{"formula": "MgZn2Se3", "sg": "Cc", "case": "Mg vacancy", "xc": "r²SCAN with HSE06 band edges", "ε(-/2-) − Ev [eV]": 1.41, "Ec − ε(-/2-) [eV]": 1.38}